Computed values

Mo (Im-3m), interstitial B at the 1/2⟨111⟩ screw dislocation, Burgers vector 1/2⟨111⟩, line along ⟨111⟩, one defect per 8.1 Å of line | GGA-PBEsol (remark: the same calculation in r2SCAN missed its lab check in other metals) | binding energy to the dislocation (positive = attractive) 1.86 eV
hexagonal GaN (P6_3mc), N vacancy at the threading edge (a-type) dislocation, Burgers vector 1/3⟨11-20⟩, line along [0001], glide plane (1-100), core structure: 5/7 ring, one defect per 10.4 Å of line | r²SCAN (remark: this method missed its lab check in Si) | dislocation binding energy for a Fermi level 1.14 eV above the valence band maximum, positive if attractive 2.68 eV | dislocation binding energy for a Fermi level 1.99 eV above the valence band maximum, positive if attractive 3.80 eV
SiC (P63mc), Al on Si's site at the Si core of the basal 30° Shockley partial, 4H polytype, Burgers vector 1/3⟨1-100⟩, line along ⟨11-20⟩, glide plane (0001), core structure: glide set, with its core atoms paired along the line, one defect per 12.3 Å of line | r²SCAN (remark: this method missed its lab check in Si) | defect–dislocation interaction energy at defect charge q = -1, with attraction counted as positive 0.35 eV
Si (Fd-3m), interstitial Fe at the Frank partial of interstitial type, Burgers vector 1/3⟨111⟩, line along ⟨110⟩, fault plane (111), core structure: 5/7 ring, with every atom fourfold, one defect per 15.4 Å of line | HSE06 on r2SCAN geometries (remark: the same calculation in r2SCAN missed its lab check) | defect–dislocation interaction energy at defect charge q = +1, with attraction counted as positive 0.51 eV | defect–dislocation interaction energy at defect charge q = 0, with attraction counted as positive 0.46 eV
Co (P63/mmc), Ga on Co's site at the basal ⟨a⟩ edge dislocation, Burgers vector 1/3⟨11-20⟩, line along ⟨1-100⟩, glide plane (0001), one defect per 8.7 Å of line | r2SCAN on RPBE geometries (remark: this method missed its lab check in other metals; this method wrongly puts fcc cobalt below hcp) | binding energy to the dislocation (positive = attractive) 0.01 eV
hexagonal Ru (P6_3/mmc), Pt_Ru at an edge ⟨a⟩ dislocation with a prismatic glide plane, Burgers vector b = 1/3⟨11-20⟩, dislocation line ∥ [0001], glide plane (1-100), defect spacing along the line 8.5 Å | GGA-PBEsol (remark: the same calculation in r2SCAN missed its lab check in other metals) | binding energy to the dislocation (positive = attractive) 0.51 eV
GaAs (F-43m), interstitial Cu at the As core of the 30° Shockley partial, Burgers vector 1/6⟨112⟩, line along ⟨110⟩, glide plane (111), core structure: glide set, with its core atoms paired along the line, one defect per 16.0 Å of line | dielectric-dependent r2SCAN hybrid on r2SCAN geometries (remark: the same calculation in r2SCAN missed its lab check in Si; includes the potential of a charged line, which depends on the cell) | segregation energy from the bulk (charge state +1) to the dislocation core (charge state -1), Fermi level at mid-gap, sign chosen so that positive means attraction 1.33 eV
cubic Rh (Fm-3m), substitutional Au on the Rh site at the 1/2⟨110⟩ edge dislocation, b = 1/2⟨110⟩, line direction ⟨112⟩, slip plane (111), defect spacing of 9.3 Å along the line | GGA-PBEsol (remark: the same calculation in r2SCAN missed its lab check in other metals) | binding energy to the dislocation (positive = attractive) 0.47 eV
Ni (Fm-3m), Ni vacancy at the 1/2⟨110⟩ edge dislocation, Burgers vector 1/2⟨110⟩, line along ⟨112⟩, glide plane (111), one defect per 8.7 Å of line | RPBE (remark: the same calculation in r2SCAN missed its lab check) | binding energy to the dislocation (positive = attractive) 0.41 eV
cubic Ir (Fm-3m), C on an interstitial site at the 90° (edge) 1/2⟨110⟩ dislocation, b = 1/2⟨110⟩, line direction ⟨112⟩, slip plane (111), defect spacing of 9.4 Å along the line | RPBE on PBEsol geometries (remark: the same calculation in r2SCAN missed its lab check in other metals) | binding energy to the dislocation (positive = attractive) 1.54 eV
cubic W (Im-3m), substitutional S on the W site at the 1/2⟨111⟩ screw dislocation, b = 1/2⟨111⟩, line direction ⟨111⟩, defect spacing of 8.2 Å along the line | GGA-PBEsol (remark: the same calculation in r2SCAN missed its lab check) | binding energy to the dislocation (positive = attractive) 1.15 eV
cubic Cu (Fm-3m), substitutional S on the Cu site at the 1/2⟨110⟩ edge dislocation, b = 1/2⟨110⟩, line direction ⟨112⟩, slip plane (111), defect spacing of 8.7 Å along the line | RPBE on PBEsol geometries (remark: the same calculation in r2SCAN missed its lab check) | binding energy to the dislocation (positive = attractive) 0.21 eV